DFT results

Calculations on Ge substituting for B (site 3 of 5) in GaB₅P₃As₃ in P3m1 (1 in 15) with r2SCAN yield an a-axis length of 3.414 Å, a lattice parameter c of 17.07 Å, an average distance from the dopant site to its 4 nearest neighbors of 2.331 Å and a change in cell volume per atom of 3.350 %.

Calculations on MgZn3S3Te in P3m1 with PBEsol yield an a-axis length of 3.970 Å and a lattice parameter c of 12.97 Å.

With r2SCAN, we obtain for F substituting for O (site 2 of 4) in Ba2SrHf3O9 in Cmmm (11.1% F) an a-axis length of 5.899 Å, a b of 17.57 Å, a lattice parameter c of 4.166 Å, an average distance from the dopant site to its 2 nearest neighbors of 2.083 Å and a change in cell volume per atom of 1.113 %.

Calculations on GeSi4 in Cm with PBE yield an a-axis length of 12.96 Å, a b of 3.911 Å and a lattice parameter c of 9.573 Å.